DFT results

compound  case  functional  remark  initial-state part of the Zr 3d5/2 shift (relative to the substrate's own line) [eV]
hydroxylated monoclinic ZrO2(-111), with 4.5 bridging OH per nm²  surface Zr atom (bonded to 6 O, and to O of the adsorbate; 1.3 Å below the adsorbate-free surface's top heavy atom) beside the adsorbed product of the step O-Hf(NEtMe)3* + H2O → O-Hf(NEtMe)2(OH)* + HNEtMe (earlier: Hf(NEtMe)4 binds at O-H and loses NEtMe as HNEtMe), coverage 0.75 per nm²  r2SCAN ΔSCF on r2SCAN+rVV10 geometries  its lab check passed, but had no case like this; the product may have lower forms; less sure for a transition metal in a compound  0.19